DFT results

Calculations on orthorhombic Gd3InO6 (space group #36) with DFT (r2SCAN) yield a paramagnetic Curie–Weiss temperature of -18 K.
With DFT (r2SCAN), we obtain for orthorhombic SrZn3 (space group #63) an interband ε_2 at 0.5 eV of 61, an interband ε_2 at 0.75 eV of 41, an interband ε_2 at 1 eV of 28, an interband ε_2 at 1.25 eV of 21, an interband ε_2 at 1.5 eV of 18 and an interband ε_2 at 2 eV of 13.
With DFT (r2SCAN), we obtain for Ta5W4Cr (space group P4/mmm) a density of states at the Fermi energy of 0.75 per eV per atom.
Calculations on RaLaCl4 (space group C2/c) with r2SCAN+rVV10 yield a spectral position of the reflectivity minimum of 450 nm and a reflectivity at the dip of 11 %.
With DFT (r2SCAN), we obtain for orthorhombic Pt5GaAl2 (space group #55) a hyperbolic spectral bandwidth Δ(ħω) of 0.00 eV and an average interband dielectric loss factor ε″ over the 800–2500 nm band of 30.
With DFT (r2SCAN), we obtain for Sr2Ru2O7 (space group Fd-3m) an ω_p of 1.31 eV, a root-mean-square Fermi velocity of 1.94 ×10⁵ m/s, a product of electrical resistivity ρ and carrier mean free path λ of 63.4 ×10⁻¹⁶ Ω m² and a transport spin polarization P_t of -7 %.
Calculations on orthorhombic SnTeSe (space group #31) with r2SCAN+rVV10 yield a ρλ along the worst axis of 242 ×10⁻¹⁶ Ω m².
With DFT (r2SCAN), we obtain for CsZn2In2F7 (space group R32) a theoretical energy gap of 1.84 eV.